First-principles data

Fe₉Zn in #123; r²SCAN; ΔEf: 0.01 eV per atom
La₂OTe₂ in #62; r²SCAN; net magnetic moment μ: 0.00 μ_B/atom
AgAlSiO₄ in #173; HSE06; calculated Eg: 3.95 eV
PbFCl-type calcium fluorochloride; r²SCAN; net magnetic moment μ: 0.00 μ_B/atom
Mg₄CoV₃P₁₆O₄₈ in #2; r2SCAN+U, without spin-orbit coupling, at 300 K; DOS effective mass of electrons mde: 12.27 m0; density of states effective mass of holes mdh: 5.26 m0
Al₄Ge₃O₁₂ in #15; r²SCAN; density: 4.55 g/cm³; energy relative to the most stable decomposition products: 40 meV/atom; cohesive energy (E_coh): 5.74 eV per atom
WBSe3 in P-3m1; rev-vdW-DF2; ΔEf: -0.39 eV per atom
KLa2AuO5 in P4/mbm; r²SCAN; net magnetic moment μ: 0.00 μ_B/atom
ordered Hf₁₄.₅Ti₀.₅O₁₆N₉ in #8; r²SCAN; energy relative to the most stable decomposition products: 36 meV/atom
Ba₂MnWO₈ in #82; r²SCAN; bulk modulus B: 66 GPa
NdB6 in Pm-3m, interstitial H; PBEsol (remark: 4f moments left out); H binding energy (one added atom): -1.36 eV; effective volume of one added hydrogen atom: 3.0 Å3; change in total magnetic moment of the cell on adding one H atom: 0.00 Bohr magnetons
NaPO₃NH₃ (monosodium phosphoramidate) in #148; r2SCAN+rVV10; modulus of rigidity: 18 GPa; elastic modulus (E): 47 GPa